amorphous In2O3, O atom (bonded to 3 In; 3.96 Å from the defect) at interstitial H (charge -1; as H on metal; nearest metals In at 2.0 Å, In at 2.0 Å, In at 2.6 Å, In at 2.8 Å and In at 3.4 Å) by r²SCAN (remark: such values missed their lab check; a learned potential made the glass; usually not the lowest form at this charge) → electric quadrupole coupling constant C_Q of the O-17 nucleus 3.55 MHz, EFG asymmetry parameter η 0.32
the gas-phase reaction OCHNCO → NHCO + CO by r2SCAN-D4//PBE0-D3(BJ) (remark: the same calculation in ωB97M-V missed its lab check on main-group barriers) → activation enthalpy at 298 K (one step) 219.7 kJ/mol
conversion of HF and GeH$_2$(OH)(SiH$_3$) to H$_2$ and GeHF(OH)(SiH$_3$) in an aqueous medium, 1 M undissociated species in pure water, implicit solvent only by ωB97M-V/SMD//B3LYP-D4 (remark: checked against only a few measurements; the continuum hydrates HF too weakly) → Gibbs free energy of reaction at 25 °C -51.6 kJ/mol, ΔE$_{elec}$ of reaction -46.9 kJ/mol
Hg in R$\bar{3}$m, relaxed using the r2SCAN functional by PBEsol (remark: the lattice has imaginary phonons at 295 K in one or more functionals) → average Fermi velocity 14.2 ×10⁵ m/s
Pbcn ZrO$_2$ (101) slab in vacuum (8 cation layers), Miller indices referred to a 5.0 × 5.6 × 5.2 Å cell, 2 H$_2$O adsorbed per 41 Å² surface cell on each side by LDA on r2SCAN+rVV10 geometries (remark: not checked against measurements; the Pbcn crystal isn't quite a minimum; it may have no barrier to the lower form; sensitive to the arrangement of H; only metastable) → absolute electrostatic potential energy difference between the vacuum regions on either side of the slab 0.00 eV
CoSi$_2$ in Fm$\bar{3}$m, randomly distributed O interstitials, N$_{defects}$/N$_{sites}$ = 12.1/100 by LDA on PBEsol geometries → Fermi-level DOS per atom 0.27 states/(eV atom)
gas-phase silylation reaction MoO$_2$F$_2$ + Si$_2$H$_6$ → MoO$_2$(SiH$_3$)F + SiH$_3$F by ωB97X-D3(BJ) → length of the reacting Mo–F bond in the first reactant 1.84 Å, Mayer bond index for the Mo-F bond that reacts in the first reactant 0.82, q(Mo) (Hirshfeld, reactant 1) 1.10 e, second-reactant Si-Si bond length for the bond that reacts 2.33 Å, Mayer bond index of the reacting Si–Si bond of the second reactant 0.95, reaction-site Si charge in the second reactant from Hirshfeld population analysis 0.2 e
amorphous WO3 with 4.1 OH per nm² (a model of tungsten's native oxide), bis(cyclopentadienyl)dimethylhafnium adsorbed, 1.46 nm² cell, gas at 10 Pa by transition-state theory on rev-vdW-DF2//r2SCAN+rVV10 (remark: not checked against measurements; one patch of a glass that a learned potential made) → log10 of the fractional coverage of physisorbed or chemisorbed intact molecules in equilibrium with the gas at 250 °C, not counting reactions -6.8